{"formula": "SiSn", "sg": "Pmna", "xc": "r²SCAN+rVV10", "density of states within about 0.2 eV of the Fermi energy [states/eV per atom]": 0.076}
{"formula": "CoSiTi", "sg": "#129", "case": "pressure: 15 GPa", "xc": "BEEF-vdW", "density of states within about 0.2 eV of the Fermi energy [states/eV per atom]": 0.813}